DFT results

SiO₂(101) (α-cristobalite, 4.9 single silanols/nm²), band of the C-C stretch of CH3 bonded to C (mixed with the rock of CH3 bonded to C; the lower in wavenumber of 2 such; 3 modes per cell) at the reacting site after the step O-H* + Hf(OEt)4 → O-Hf(OEt)3* + EtOH, 1.6 nm² surface cell by PBEsol (remark: the product may have lower forms) -> mean length of the bonds involved in the stretch 1.513 Å
initially clean TiN(100) with 2.8 Cl atoms added per nm², recoil ejection of TiCl from the surface, recoil: 8.573 eV to whole TiCl, direction: outward normal, Ti-N bonds to surface: 5, depth of group's Ti below highest atom: 2.31 Å, cell: 0.71 nm², temperature: 0 K, one trajectory by r2SCAN molecular dynamics -> restoring force on the TiCl group at t = 13.32 fs 3.04 eV/Å, restoring force on the TiCl group at t = 24.46 fs 4.19 eV/Å, restoring force on the TiCl group at t = 39.51 fs 3.83 eV/Å, restoring force on the TiCl group at t = 59.11 fs 2.55 eV/Å, restoring force on the TiCl group at t = 84.37 fs 1.48 eV/Å, restoring force on the TiCl group at t = 118.05 fs 0.76 eV/Å
Rh/Al(100), single adatom at a close-packed step by RPBE (remark: the same calculation in r2SCAN+rVV10 missed its lab check on barriers; the adatom is metastable, as it's lower once it enters or rearranges the surface) -> activation energy for adatom hopping along the foot of the step 0.640 eV
the reaction CH3CH2I* → CH2CH2I* + H* on Ru(0001) precovered with 2.9 CH2CHCH2 per nm², 1.02 nm² cell by harmonic transition-state theory on RPBE//rev-vdW-DF2 (remark: any barrier to entering the layer is left out) -> log10(s_r) at 300 °C, with s_r the reactive sticking coefficient without blocking by the layer -16.6
hydroxylated (0001) surface of wurtzite ZnO with 5.6 bridging OH groups per nm², O atom (in C2H5O; bonded to C, and to 3 Zn of the surface) of the adsorbed product of the step OH* + EtOH → OEt* + H2O, adsorbate coverage of 0.92 per nm² by r2SCAN ΔSCF on r2SCAN+rVV10 geometries (remark: the slab has an unscreened polarization field; the slab's own field lowers the top's lines by roughly 0.2 eV against the substrate's; the product may have lower forms) -> E_B(O 1s) (adsorbate-free surface E_vac = 0, calibrated to one experimental line) 534.25 eV, ΔBE(O 1s) vs. the substrate peak 0.97 eV, initial-state contribution to the O 1s core-level shift relative to the substrate peak 0.32 eV
rhodium silicide (space group No. 62), Ta_Rh, chemical potentials bounded by the elemental phases or spontaneous vacancy formation, competing compounds not considered by RPBE on r2SCAN geometries (remark: not checked against measurements; may not be converged with the cell's size) -> defect formation energy of dissolved Ta, Rh-rich chemical potentials, bulk Ta reference 1.86 eV, defect formation energy of dissolved Ta, Si-rich chemical potentials, bulk Ta reference 0.28 eV
initial complex of WH₂Cl₃ with SiH₄ on the gas-phase ligand-exchange pathway to WH₃Cl₂ + SiH₃Cl, doublet state by ωB97X-D3(BJ) -> Si-Cl bond distance (bond that forms during the reaction) 3.19 Å, Mayer bond order of the Si–Cl bond formed in the reaction 0.06
chlorinated α-Al₂O₃(0001) with 5.1 terminal Cl/nm² and 5.1 bridging OH/nm², reaction O-H* + Ti(OiPr)4 → O-Ti(OiPr)3* + iPrOH (first ligand exchange), 1.37 nm² supercell by RPBE//r2SCAN+rVV10 (remark: r2SCAN+rVV10 missed its lab check on barriers; a higher saddle may lie on the way; a lower path may exist; the saddle covers only a later part of the step) -> reaction barrier starting from an intermediate, E_act 5.78 eV, relative energy of the transition state (zero = separated reactants) 5.18 eV
amorphous indium gallium zinc oxide with an atomic ratio of In:Ga:Zn = 3:2:1, Ga atom (bonded to 4 O; to 5 O without the defect; 3.38 Å from the defect) at an O vacancy holding one H (charge -1; as H on metal; the missing O was bonded to 1 In, 1 Ga and 1 Zn; nearest metals Zn at 1.9 Å, Ga at 1.9 Å, In at 2.2 Å, Ga at 3.2 Å and In at 3.7 Å) by HSE06 on r2SCAN geometries (remark: such values missed their lab check; a learned potential made the glass; metals trap two of the electrons, and in HSE06 such forms are almost never as stable as charge +1) -> NQCC C_Q for Ga-71 22.8 MHz
Si(110) with a single hydrogen atom chemisorbed on each first-layer silicon atom, etch step (*Si)Si(OH)3 + H2O(g) + NH3(g) → *SiH + NH3(g) + Si(OH)4(g) (H2O breaking the last Si-Si back bond, with NH3 as the proton's relay; once the site has reacted with 2 H2O), cell area 1.25 nm² by HSE06-D3(BJ)//r2SCAN+rVV10 (remark: r2SCAN+rVV10 missed its lab check on barriers; a higher saddle may lie on the way; the saddle covers only a later part of the step) -> energy barrier measured from the path's initial state 0.86 eV, transition state energy E_TS referenced to the free reactants -0.89 eV
bare AlN(10-10), ordered monolayer of the sulfonic acid C8H18O3S (R-SO3H → RSO3* + H*, R = octyl, H* on a surface anion), 3.24 molecules per nm², 1 per cell by r2SCAN+rVV10 on rev-vdW-DF2 geometries (remark: this kind of calculation missed its lab check; such changes were mostly too negative) -> surface-dipole contribution to the work function change on coating (vacuum-level step, no band bending) -0.71 eV
otherwise clean GaN(101̄0) surface, reaction NH3(g) + CH3* → NH2* + CH4(g) (exchange with a surface group; the molecule's H atom bonds to the surface group's C atom, and the rest of the molecule stays on the surface) at a surface B atom next to N, with an H-terminated N neighbour, 1.32 nm² supercell by HSE06-D3(BJ)//r2SCAN+rVV10 (remark: not checked against measurements) -> reactant adsorption energy (negative if bound) -1.66 eV, energy of reaction between isolated reactants and isolated products -0.62 eV, reaction energy excluding product desorption (separated reactants to adsorbed products) -0.94 eV, desorption energy of the gas-phase product 0.31 eV